DFT results

TaAuPtNi (space group #119), lattice fixed to that of TaIrPtNi by r²SCAN => mean NN distance 2.714 Å, mean Au-site bond distance (CN = 12) 2.726 Å